1. HF on Mo3Si(110) with Si termination and an F precoverage of 8.9 per nm², slab area 1.35 × 10⁻¹⁴ cm² per cell: rev-vdW-DF2 (remark: the surface itself rearranges) net charge of the adsorbed species by Bader analysis 0.02 e, ΔWF on adsorption -0.20 eV, highest adsorbate normal-mode frequency (harmonic approximation) 2926 cm-1
2. SiH3 adsorbed on a Co/Si-terminated CoSi(100) slab already carrying 0.6 iPr-dad per nm², 1.56 nm² cell, iPr-dad: 1,4-diisopropyl-1,4-diazabutadiene: rev-vdW-DF2 net charge of the adsorbed species by Bader analysis 0.01 e, ΔWF on adsorption 0.03 eV, highest adsorbate normal-mode frequency (harmonic approximation) 2075 cm-1
3. CH2OH on CO-precovered Ru(10-15) (8.9 CO/nm²), slab area 1.35 × 10⁻¹⁴ cm² per cell: rev-vdW-DF2 (remark: the search may have missed a lower arrangement of the layer) net charge of the adsorbed species by Bader analysis -0.12 e, ΔWF on adsorption -0.33 eV, highest adsorbate normal-mode frequency (harmonic approximation) 3463 cm-1
4. Ni(CH2CHCH2)Cp adsorbed on Ni-terminated δ-Ni2Si(100) (axes b < a < c) precovered with 7.6 H per nm², slab area 1.05 × 10⁻¹⁴ cm² per cell: rev-vdW-DF2 net charge of the adsorbed species by Bader analysis -0.46 e, ΔWF on adsorption -1.28 eV, highest adsorbate normal-mode frequency (harmonic approximation) 3119 cm-1
5. atomic Si adsorbed on Ru/Si-terminated CsCl-type RuSi(110) precovered with 6.2 C per nm², 0.97 nm² cell: rev-vdW-DF2 (remark: the surface itself rearranges; may include a further rebuilding of the surface) net charge of the adsorbed species by Bader analysis 0.15 e, ΔWF on adsorption 0.00 eV, highest adsorbate normal-mode frequency (harmonic approximation) 303 cm-1
6. Al(iPr-amd) adsorbed on Al/Cu-terminated θ-CuAl2(101), iPr-amd: N,N'-diisopropylacetamidinate: rev-vdW-DF2 net charge of the adsorbed species by Bader analysis 0.54 e, adsorbate-induced work function change, one adsorbate per 1.88 nm² -0.83 eV, highest adsorbate normal-mode frequency (harmonic approximation) 3095 cm-1
7. (CH3)3CNH2 adsorbed on Ir(111) precovered with 2.5 Me-amd per nm², 1.61 nm² cell, Me-amd: N,N'-dimethylacetamidinate: rev-vdW-DF2 net charge of the adsorbed species by Bader analysis 0.15 e, ΔWF on adsorption -0.22 eV, highest adsorbate normal-mode frequency (harmonic approximation) 3317 cm-1
8. SiHMe3 adsorbed on bare In0.5Ga0.5As(110), molecular adsorption, coverage 0.69 nm⁻²: r2SCAN+rVV10 (remark: the alloy is an ordered stand-in) net charge of the adsorbed species by Bader partitioning 0.03 e, change in vacuum level on adsorption -0.52 eV
9. SiHCl2 on the Si-terminated CoSi2(111) surface with a precoverage of 4.0 Cp per nm², slab area 1.49 × 10⁻¹⁴ cm² per cell: rev-vdW-DF2 (remark: the layer has a lower arrangement that the search missed) net charge of the adsorbed species by Bader analysis -0.24 e, ΔWF on adsorption 0.41 eV, highest adsorbate normal-mode frequency (harmonic approximation) 2073 cm-1
10. SiCl4 adsorbed on Si-terminated IrSi(011) (axes b < a < c) precovered with 2.5 CH2CHCH2 per nm², slab area 1.57 × 10⁻¹⁴ cm² per cell: rev-vdW-DF2 net charge of the adsorbed species by Bader analysis -0.03 e, ΔWF on adsorption 0.03 eV, highest adsorbate normal-mode frequency (harmonic approximation) 587 cm-1
11. Rh(EtCp)(cod) adsorbed on Rh(211) precovered with 1.1 (EtCp) per nm², 1.78 nm² cell, cod: 1,5-cyclooctadiene: rev-vdW-DF2 (remark: an adsorbate's ring lies on the surface, and has nearly left its metal) net charge of the adsorbed species by Bader analysis 0.01 e, ΔWF on adsorption -0.57 eV, highest adsorbate normal-mode frequency (harmonic approximation) 3118 cm-1
12. Ru(acac)3 adsorbed on Al-terminated RuAl(100) precovered with 4.3 C2H5 per nm², 1.61 nm² cell, acac: acetylacetonate: rev-vdW-DF2 net charge of the adsorbed species by Bader analysis -2.48 e, ΔWF on adsorption -0.50 eV, highest adsorbate normal-mode frequency (harmonic approximation) 3127 cm-1